Simulation summary

According to r2SCAN, ZnInGaSn (space group F-43m, cubic) has a nearest neighbours (In–Ga) of 3.05 Å, a nearest neighbours (Zn–In) of 3.05 Å and a nearest neighbours (Zn–Sn) of 3.05 Å. According to r2SCAN, Sc3CrAl3Ge2 (space group P-62m, hexagonal) has a nearest neighbours (Al–Ge) of 2.60 Å, a nearest neighbours (Cr–Al) of 2.60 Å and a nearest neighbours (Sc–Cr) of 2.79 Å. At the r2SCAN level, CaC2-type LaC2 shows a nearest neighbours (C–C) of 1.29 Å and a nearest neighbours (La–C) of 2.64 Å. According to r2SCAN, LaIrGe (space group Pnma, orthorhombic) has a nearest neighbours (Ir–Ge) of 2.59 Å and a nearest neighbours (La–Ir) of 2.96 Å.